Computed values

DFT-r2SCAN run on Pd5Cu2Ga(111) surface in P4/mmm finished: surface energy per unit area = 1.64 J m-2